Simulation summary

orthorhombic RuAl2N3 (space group Pmmn, no. 59), (010) surface, 6.2 Å slab by GGA-PBEsol => surface energy 1.4 J/m²
Tl (space group P63/mmc), (0001) surface, 8.3 Å film by GGA-PBE => surface energy 0.3 J/m² [observed: Tl (phase not stated): mean surface energy 0.56 J/m² (553 K)]
NbAsP (space group C2/m), (100) surface, 8.0 Å film by GGA-PBE => surface energy 1.4 J/m²
Y3Ru (space group Pnma), (010) surface, 4.5 Å film by r²SCAN (remark: doubtful: it includes the strain energy of another functional's geometry) => surface energy 0.9 J/m²
rhombohedral Al2CTe (space group R3m, no. 160), (11-20) surface, 7.3 Å slab by GGA-PBE => surface energy 0.5 J/m²
D019 Mg0.25Cd0.75, (0001) surface, 10.0 Å slab by GGA-PBEsol => surface energy 0.5 J/m²
InCl (space group Cmcm), (001) surface, 15.8 Å film by GGA-PBE => surface energy 0.1 J/m²
monoclinic Ir2B3 (space group C2/m, no. 12), (100) surface, 10.5 Å slab by optB88-vdW (remark: doubtful: it includes the strain energy of another functional's geometry) => surface energy 1.7 J/m²